{"compound": "BSb", "system": "nanosheet, in-plane εxx = εyy = +1%", "method": "DFT-LDA", "minimum optical phonon frequency ω_min at the Γ point (imaginary modes negative) [cm-1]": 134.0}
{"compound": "InBN2", "space_group": "R3m", "method": "AM05", "conduction-band effective mass [m0]": 0.17}
{"compound": "Ga3Cd2CoHo", "space_group": "P-4m2", "system": "(001) biaxial strain, ε = +1.5%", "method": "DFT (PBE)", "DOS near EF (about ±0.2 eV) [states/eV per atom]": 0.804, "near-EF spin polarization [%]": -37.30, "largest on-site spin moment [μB]": 3.568, "strain energy per atom [meV per atom]": 2.693, "direction-averaged in-plane stress σip (positive for tension) [GPa]": 1.532}
{"compound": "ordered SnTe0.5Se0.5", "space_group": "P4/mmm", "system": "in the Pb2TeSe lattice", "method": "r2SCAN+rVV10", "calculated E_gap [eV]": 0.00}
{"compound": "sphalerite ZnTe", "method": "r2SCAN meta-GGA", "hole conductivity effective mass (directional harmonic mean) [m0]": 0.228, "measured": "hole mass = 0.6 m_e (300 K)"}
{"compound": "Mo3ReSe8", "space_group": "Imm2", "method": "DFT (PBEsol)", "DOS near EF (about ±0.4 eV) [states/eV per atom]": 0.249}
{"compound": "Sc2CO", "space_group": "R-3m", "method": "DFT-LDA", "remark": "doubtful: it includes the strain energy of another functional's geometry", "formation energy [eV per atom]": -2.15}
{"compound": "Ge2ZrHfO6", "space_group": "P4/mmm", "method": "AM05", "calculated E_gap [eV]": 1.37}